Computed values

ThAsTe (space group P4/nmm) | PET-OMat-S (machine-learned potential) | ΔH<sub>f</sub>: -1.17 eV/atom